Simulation summary

Task: estimate the r2SCAN result for Tl2CeF6 (Immm).
Answer: gap slope with pressure -92.6 meV/GPa, calculated gap slope with log volume 3.96 eV, calculated least direct gap slope with log volume 3.95 eV and hydrostatic bulk modulus 42.7 GPa

Task: estimate the r2SCAN result for α-magnesium silver antimonide.
Answer: gap slope with pressure 38.1 meV/GPa, calculated gap slope with log volume -2.39 eV, calculated least direct gap slope with log volume -2.61 eV and hydrostatic bulk modulus 62.7 GPa